compound & space group & case & functional & remark & A_iso(¹³⁹La) [MHz] & axial component T of the ¹³⁹La A-tensor (A∥ = a_iso + 2T) [MHz] \\
\hline
A-lanthana & - & O–Hf defect pair (Oᵢ–Hf_La), charge +2, spin 1/2, about C1 symmetry, nucleus: La with 8 O at 2.34 to 3.03 Å, 2.77 Å from the atom with the most spin & DD-PBE0 on HSE06 geometries & the isotropic part lacks core polarization & -15.5 & -1.08 \\
HfZrO4 & Pc & La on Hf's site next to La on Zr's site, polar orthorhombic phase, Hf and Zr in alternate (001) planes, charge -1, spin 1/2, about C1 symmetry, nucleus: La with 8 O at 2.22 to 3.00 Å, part of the defect, 6.36 Å from the atom with the most spin & PBEsol on HSE06 geometries & this charge is never the stable one; the defect's images may have set the spin's place; the isotropic part lacks core polarization & -0.69 & 0.31 \\
α-aluminum oxide & - & La–Ge defect pair (La_Al–Ge_Al), charge +2, spin 1/2, about C1 symmetry, nucleus: La with 11 O at 2.13 to 3.04 Å, part of the defect, 4.13 Å from the atom with the most spin & HSE06 & the isotropic part lacks core polarization & 44.2 & 44.9 \\